Calculated properties

Formula; Symmetry; Functional; Result
KLa(NH2)4; C2/c; r2SCAN meta-GGA; "formation energy relative to the convex hull 0.0 meV atom⁻¹; cohesive energy (E_coh) 3.62 eV per atom; theoretical density 2.37 g cm⁻³"
Rb3Tl3CoBr8; R-3m, rhombohedral; r2SCAN+U+rVV10; "formation energy relative to the convex hull 73 meV atom⁻¹; theoretical density 4.51 g cm⁻³; E_form (SOC) -1.222 eV per atom"